Simulation summary

## gas-phase reaction Fe(acnac)2 → Fe(acnac) + acnac, acnac: 4-methylamino-3-penten-2-onato
PBE0-D3(BJ) results
initial-state Fe-N bond length for the ligand that is lost: 2.015 Å
initial-state Fe-O bond length for the ligand that is lost: 1.933 Å
total Wiberg-Mayer bond order to the leaving ligand: 0.69
Bader charge of the leaving ligand in the reactant: -0.72 e
De to unrelaxed fragments: 549 kJ/mol